[r2SCAN meta-GGA] Sc2Se (C2/m): mean imaginary dielectric constant ε₂ due to interband transitions at wavelengths of 800 to 2500 nm = 22
[r2SCAN meta-GGA] CaIr4Si3 (P4/mmm): average QTAIM charge of Ca = 1.41 e, average QTAIM charge of Ir = -1.30 e, average QTAIM charge of Si = 1.26 e
[r2SCAN+rVV10] PaAcBa2As4 (P2/m): conduction-band density-of-states effective mass = 0.59 mₑ, NC (300 K) = 1.2e+19 per cm³, energy offset of the second conduction band from the first = 0.11 eV, mh* = 0.44 mₑ, mh* (DOS) = 0.44 mₑ, effective DOS Nv (T = 300 K) = 7.3e+18 per cm³
[r2SCAN+rVV10] SnY2Se4 (C2/m): elastic stiffness C11 = 58.1 GPa, elastic stiffness C12 = 31.4 GPa, elastic stiffness C13 = 31.7 GPa, elastic stiffness C22 = 89.6 GPa, elastic stiffness C23 = 31.2 GPa, elastic stiffness C33 = 85.4 GPa
[r2SCAN meta-GGA] YZr2N3 (P-3m1): interband imaginary permittivity ε″ at 3 eV = 1.5, interband imaginary permittivity ε″ at 5 eV = 4.5
[r2SCAN meta-GGA] Ti3Hf2As2 (C2/m): intraband plasma frequency = 1.95 eV, root mean square (RMS) electron velocity on the Fermi surface = 2.00 ×10⁵ m/s, resistivity–mean free path product (ρλ) = 28.7 ×10⁻¹⁶ Ω m², lowest plasma frequency ωp = 1.67 eV, largest principal plasma frequency = 2.18 eV, ρλ along the most favorable axis = 22.7 ×10⁻¹⁶ Ω m²
[r2SCAN meta-GGA] Y2TmRb3O6 (C2/m): Rb 4p electron count per atom (filled states) = 5.9, occupied Rb 4p band center relative to the valence band maximum = -9.98 eV, Tm 5d electron count per atom (filled states) = 1.3, occupied Tm 5d band center relative to the valence band maximum = -1.58 eV, Y 4d electron count per atom (filled states) = 1.2, occupied Y 4d band center relative to the valence band maximum = -1.57 eV
[r2SCAN shifted to the HSE06 gap] Cs3H3P2O8 (Cm): static refractive index n(0) = 1.57, high-frequency dielectric constant ε∞ = 2.46, refractive index n (λ = 589 nm) = 1.58, static electronic birefringence = 0.035, double refraction for 589 nm light = 0.035, Abbe number = 75
[r2SCAN meta-GGA] Ta4Ca5O15 (P-3m1): effective mass of conduction electrons within the a–b plane = 0.93 mₑ, electron effective mass along [001] = 6.4 mₑ
[r2SCAN+rVV10] Cs3CeY2Te6 (C2/m): net magnetic moment μ = 0.08 μB/atom
[r2SCAN meta-GGA] Ag12In3Sn (P4/mmm): reflectance at 450 nm = 63 %, reflectance at 550 nm = 82 %, reflectance at 633 nm = 88 %, reflectance at 650 nm = 88 %
[r2SCAN shifted to the HSE06 gap] LaBiO2Cl2 (P4mm): refractive index for 589 nm light polarised normal to the c axis = 2.26, c-axis refractive index at 589 nm = 2.17
[r2SCAN+U] NbRhNiO6 (P4_2nm): average QTAIM charge of Ni = 1.43 e, average QTAIM charge of Rh = 1.86 e, average QTAIM charge of Nb = 2.89 e, average QTAIM charge of O = -1.03 e
[r2SCAN shifted to the HSE06 gap] Al2GeO6H2 (C2/c): refractive index n for 589 nm light polarised at 8° to the c axis = 1.68, refractive index n along [010] at λ = 589 nm = 1.69, n(589 nm) nearly ⊥ bc = 1.71
[r2SCAN meta-GGA] InAsO3 (Pnma): Vzz at the In nucleus = -6.20 ×10²¹ V/m², ηQ(In) = 0.85, In quadrupolar coupling constant CQ (absolute value) = 116 MHz, maximum indium nuclear quadrupole resonance (NQR) frequency = 18.1 MHz, Vzz at the As nucleus = -24.4 ×10²¹ V/m², ηQ(As) = 0.17
[r2SCAN meta-GGA] Pd3Sr2Sb2As (Immm): reflectance at 450 nm = 40 %, reflectance at 550 nm = 40 %, reflectance at 633 nm = 41 %, reflectance at 650 nm = 41 %
[r2SCAN meta-GGA] SnInPt2Ba (P4/nmm): real part of the relative permittivity at 633 nm = -12, imaginary part of the dielectric constant at a wavelength of 633 nm = 13
[r2SCAN meta-GGA] Ti2Ge3Si (Pmma): interband imaginary permittivity ε″ at 3 eV = 24, interband imaginary permittivity ε″ at 5 eV = 19
[r2SCAN meta-GGA] Zn2LaGeN (Cmcm): bulk modulus B = 102 GPa
[r2SCAN meta-GGA] LaCuIn2 (I4/mmm): G = 32.1 GPa, elastic modulus = 81.9 GPa, Poisson's ratio = 0.28, density = 7.54 g cm⁻³, bulk modulus under hydrostatic loading = 60.5 GPa, universal anisotropy = 0.08
[r2SCAN meta-GGA] Fe5VTa6 (Cmmm): Ta 5d PDOS at EF (states/eV/Ta atom) = 0.58, V 3d PDOS at EF (states/eV/V atom) = 1.19, Fe 3d PDOS at EF (states/eV/Fe atom) = 0.65
[r2SCAN meta-GGA] Hf2Ga3Al3 (Pmmm): Al 3p electron count per atom (filled states) = 2.0, barycentre of the filled part of the Al 3p band referenced to the Fermi energy = -4.54 eV
[r2SCAN meta-GGA] Zn2Ni3Ta (P4/mmm): Ta 5d PDOS at EF (states/eV/Ta atom) = 0.80, Ni 3d PDOS at EF (states/eV/Ni atom) = 0.53, Zn 3d PDOS at EF (states/eV/Zn atom) = 0.008
[r2SCAN with spin–orbit coupling] C4H10ClNO (P-1): spin splitting of the valence band = 0.00 meV, k-linear spin-splitting coefficient of the valence band = 0.00 eV Å, spin splitting ΔCB = 0.00 meV, coefficient α of the linear-in-k spin splitting in the conduction band = 0.00 eV Å
[r2SCAN+rVV10] C34H20N2O8 (P-1): Vzz at the N nucleus = -7.25 ×10²¹ V/m², ηQ(N) = 0.24, N quadrupolar coupling constant CQ (absolute value) = 3.58 MHz, maximum nitrogen nuclear quadrupole resonance (NQR) frequency = 2.90 MHz
[r2SCAN meta-GGA] Sc5TeSe5 (C2/m): reflectance at 450 nm = 27 %, reflectance at 550 nm = 16 %, reflectance at 633 nm = 11 %, reflectance at 650 nm = 11 %
[r2SCAN meta-GGA] Sn4Pd2Rh (R-3m): average volume per atom = 20.9 Å³ per atom
[HSE06 hybrid DFT] RbCuMgCl6 (C2): calculated bandgap = 1.38 eV
[r2SCAN+rVV10] cubic BiAgCs2Br6: conduction-band effective mass = 0.30 mₑ
[r2SCAN meta-GGA] CaRb3As2O6 (P-3m1): Rb 4p electron count per atom (filled states) = 6.0, barycentre of the filled part of the Rb 4p band referenced to the Fermi energy = -10.02 eV, As 4s electron count per atom (filled states) = 1.0, barycentre of the filled part of the As 4s band referenced to the Fermi energy = -7.65 eV, As 4p electron count per atom (filled states) = 1.8, barycentre of the filled part of the As 4p band referenced to the Fermi energy = -4.07 eV
[HSE06 hybrid DFT] Ba2BiAlO6 (Fm-3m): calculated bandgap = 1.19 eV
[r2SCAN meta-GGA] TaLaNaKO5 (P4/nmm): conduction-band density-of-states effective mass = 1.1 mₑ, NC (300 K) = 2.7e+19 per cm³, energy offset of the second conduction band from the first = 0.74 eV, mh* = 2.5 mₑ, mh* (DOS) = 11 mₑ, effective DOS Nv (T = 300 K) = 8.8e+20 per cm³